Relaxed structures from a DFT study of these cases:
- interstitial O in LiAl (Fd-3m)
- the rearranged defect that began as O on Li's site in LiAl (Fd-3m)
- the rearranged defect that began as O on Al's site in LiAl (Fd-3m)

They can include metastable forms and reference structures, such as a clean host or a free molecule. Learned potentials proposed many of the starting structures, and made any amorphous part.

A periodic cell (Al127Li128O), relaxed in r2SCAN:
256
Lattice="0 12.6885 12.6885 12.6885 0 12.6885 12.6885 12.6885 0" pbc="T T T"
Li 3.154 3.159 0.036
Li 4.746 4.809 1.522
Li 1.562 1.442 1.562
Li 7.936 7.945 1.553
Li 11.065 11.056 1.594
Al 3.102 2.991 3.102
Al 6.352 6.377 3.095
Li 0.036 3.159 3.154
Li 9.463 6.337 3.173
Li 6.355 9.473 3.189
Al 9.483 9.476 3.2
Li 12.675 9.508 3.168
Al 12.634 12.631 3.173
Li 9.523 12.679 3.171
Li 3.275 6.418 3.275
Li 6.022 3.293 3.419
O 4.322 3.322 4.322
Li 1.522 4.809 4.746
Al 14.18 14.204 4.735
Li 11.111 14.263 4.748
Li 4.833 1.609 4.833
Al 7.874 7.865 4.794
Li 11.103 7.929 4.751
Li 7.937 11.1 4.752
Al 11.067 11.059 4.755
Li 14.261 11.104 4.759
Li 7.825 4.88 4.897
Li 4.915 7.803 4.915
Li 4.952 4.926 4.952
Li 3.419 3.293 6.022
Li 12.681 6.344 6.342
Li 9.471 9.462 6.347
Al 12.691 9.52 6.348
Li 15.86 9.526 6.339
Li 6.346 12.676 6.346
Al 9.517 12.687 6.342
Al 15.858 12.701 6.32
Al 12.674 15.855 6.321
Li 6.396 0.046 6.396
Li 9.495 3.181 6.381
Al 9.569 6.348 6.358
Al 3.095 6.377 6.352
Li 3.189 9.473 6.355
Al 6.354 9.553 6.354
Li 12.646 12.659 6.353
Li 12.69 19.051 6.37
Al 6.509 3.113 6.509
Li 4.897 4.88 7.825
Li 7.796 7.774 7.796
Li 1.553 7.945 7.936
Al 4.794 7.865 7.874
Al 11.122 7.932 7.938
Li 14.273 7.934 7.932
Li 4.752 11.1 7.937
Al 7.935 11.108 7.935
Li 11.079 11.084 7.939
Al 14.285 11.119 7.922
Li 17.444 11.124 7.916
Li 7.927 14.274 7.927
Al 11.097 14.286 7.922
Li 14.328 14.339 7.856
Al 17.45 14.314 7.908
Li 11.1 17.435 7.919
Al 14.293 17.425 7.878
Li 8.042 1.544 8.042
Al 7.951 4.796 7.951
Li 11.12 4.758 7.951
Li 6.381 3.181 9.495
Li 12.701 3.173 9.529
Li 3.173 6.337 9.463
Li 9.524 6.35 9.524
Al 12.701 6.348 9.532
Li 15.859 6.354 9.52
Al 3.2 9.476 9.483
Li 6.347 9.462 9.471
Al 9.497 9.485 9.497
Li 12.696 9.531 9.514
Al 15.863 9.53 9.509
Li 19.03 9.529 9.512
Li 3.171 12.679 9.523
Al 6.342 12.687 9.517
Li 9.513 12.704 9.513
Al 12.695 12.71 9.497
Li 15.874 12.725 9.486
Al 19.017 12.701 9.507
Al 9.511 15.86 9.511
Li 12.706 15.875 9.49
Al 15.882 15.89 9.491
Li 9.517 19.021 9.517
Al 12.685 19.002 9.502
Al 9.558 3.205 9.558
Al 6.358 6.348 9.569
Li 11.137 1.61 11.137
Li 7.951 4.758 11.12
Al 11.144 4.754 11.144
Li 14.291 4.765 11.116
Li 4.751 7.929 11.103
Al 7.938 7.932 11.122
Li 11.112 7.939 11.112
Al 14.276 7.948 11.101
Li 17.452 7.946 11.097
Li 1.594 11.056 11.065
Al 4.755 11.059 11.067
Li 7.939 11.084 11.079
Al 11.094 11.112 11.094
Li 14.279 11.125 11.09
Al 17.452 11.121 11.089
Li 20.607 11.114 11.093
Li 4.748 14.263 11.111
Al 7.922 14.286 11.097
Li 11.102 14.285 11.102
Al 14.283 14.291 11.093
Li 17.445 14.294 11.086
Al 20.629 14.277 11.101
Li 7.919 17.435 11.1
Al 11.099 17.445 11.099
Li 14.282 17.445 11.089
Al 17.45 17.448 11.104
Li 11.1 20.588 11.1
Al 14.275 20.601 11.081
Al 3.173 12.631 12.634
Li 6.353 12.659 12.646
Li 9.529 3.173 12.701
Al 12.748 3.18 12.748
Li 6.342 6.344 12.681
Al 9.532 6.348 12.701
Li 12.728 6.348 12.728
Al 15.856 6.383 12.68
Li 3.168 9.508 12.675
Al 6.348 9.52 12.691
Li 9.514 9.531 12.696
Al 12.692 9.536 12.692
Li 15.874 9.531 12.677
Al 19.025 9.538 12.669
Al 9.497 12.71 12.695
Li 12.691 12.697 12.691
Al 15.866 12.694 12.687
Li 19.031 12.688 12.687
Al 22.211 12.685 12.685
Al 6.321 15.855 12.674
Li 9.49 15.875 12.706
Al 12.688 15.865 12.688
Li 15.864 15.866 12.685
Al 19.036 15.86 12.691
Al 9.502 19.002 12.685
Li 12.686 19.026 12.686
Al 15.858 19.03 12.689
Li 6.37 19.051 12.69
Al 12.685 22.185 12.685
Li 12.675 25.329 12.675
Al 17.466 7.947 14.246
Al 4.735 14.204 14.18
Li 11.116 4.765 14.291
Al 14.35 4.798 14.35
Li 7.932 7.934 14.273
Al 11.101 7.948 14.276
Li 14.298 7.954 14.298
Li 4.759 11.104 14.261
Al 7.922 11.119 14.285
Li 11.09 11.125 14.279
Al 14.288 11.1 14.288
Li 17.446 11.088 14.285
Al 20.619 11.091 14.278
Li 7.856 14.339 14.328
Al 11.093 14.291 14.283
Li 14.275 14.277 14.275
Al 17.45 14.277 14.276
Li 20.621 14.271 14.273
Al 23.8 14.263 14.273
Al 7.878 17.425 14.293
Li 11.089 17.445 14.282
Al 14.277 17.448 14.277
Li 17.448 17.447 14.271
Al 20.622 17.449 14.277
Al 11.081 20.601 14.275
Li 14.28 20.617 14.28
Al 17.446 20.621 14.274
Al 14.27 23.772 14.27
Li 9.52 6.354 15.859
Al 12.68 6.383 15.856
Li 6.339 9.526 15.86
Al 9.509 9.53 15.863
Li 12.677 9.531 15.874
Al 15.892 9.489 15.892
Al 6.32 12.701 15.858
Li 9.486 12.725 15.874
Al 12.687 12.694 15.866
Li 15.868 12.689 15.868
Al 19.033 12.688 15.858
Al 9.491 15.89 15.882
Li 12.685 15.866 15.864
Al 15.862 15.862 15.862
Li 19.034 15.86 15.859
Al 22.207 15.857 15.857
Al 12.689 19.03 15.858
Li 15.862 19.034 15.862
Al 19.031 19.035 15.86
Al 15.866 22.208 15.866
Li 15.872 25.373 15.872
Li 7.916 11.124 17.444
Li 14.285 11.088 17.446
Li 11.086 14.294 17.445
Al 14.276 14.277 17.45
Li 17.449 14.27 17.449
Al 20.619 14.272 17.445
Al 11.104 17.448 17.45
Li 14.271 17.447 17.448
Al 17.448 17.448 17.448
Li 20.619 17.447 17.441
Al 23.796 17.453 17.434
Al 14.274 20.621 17.446
Al 20.617 20.624 17.446
Li 11.097 7.946 17.452
Al 14.246 7.947 17.466
Al 11.089 11.121 17.452
Al 17.451 11.102 17.451
Al 7.908 14.314 17.45
Li 17.451 20.625 17.451
Al 17.46 23.799 17.46
Li 9.512 9.529 19.03
Al 12.669 9.538 19.025
Al 9.507 12.701 19.017
Li 12.687 12.688 19.031
Al 15.858 12.688 19.033
Al 12.691 15.86 19.036
Li 15.859 15.86 19.034
Al 19.03 15.86 19.03
Li 22.209 15.862 19.019
Al 15.86 19.035 19.031
Li 19.034 19.035 19.034
Al 22.202 19.032 19.027
Al 19.039 22.21 19.039
Li 11.093 11.114 20.607
Al 14.278 11.091 20.619
Al 11.101 14.277 20.629
Li 14.273 14.271 20.621
Al 17.445 14.272 20.619
Al 14.277 17.449 20.622
Li 17.441 17.447 20.619
Al 20.616 17.444 20.616
Al 17.446 20.624 20.617
Li 20.622 20.619 20.622
Al 23.784 20.618 20.616
Al 20.629 23.802 20.629
Al 12.685 12.685 22.211
Al 15.857 15.857 22.207
Li 19.019 15.862 22.209
Al 19.027 19.032 22.202
Al 22.21 22.206 22.21
Li 25.362 22.197 22.199
Li 22.248 25.364 22.248
Al 14.273 14.263 23.8
Al 17.434 17.453 23.796
Al 20.616 20.618 23.784
Al 23.794 23.771 23.794
Li 22.199 22.197 25.362
